Calculations on BaSrZrTiO6 [F-43m] (+4.5% uniaxial strain along [001], other dimensions held) with rigid-ion Morse (force field) yield a total energy per atom referenced to zero strain of 19.39 meV atom⁻¹ and a uniaxial stress (tension positive) of 9.319 GPa. With PBEsol, we obtain for AgAlGeO4 [I-4] (I-4 order with 100% unlike pairs) a mean atomic volume of 14.2 Å³/atom. Calculations on Ba2 Fe2 N3 Na1 [C2/c] with HSE06 yield a ΔE_f of -0.49 eV per atom. Calculations on Ti3MoSi4C8 [R3m] with PET-OMat-S (machine-learned potential) yield a G_VRH of 73.12 GPa, an E_Hill of 193.2 GPa, a C11 of 321.1 GPa, a C12 of 111.9 GPa, a C13 of 95.61 GPa and a C33 of 374.0 GPa.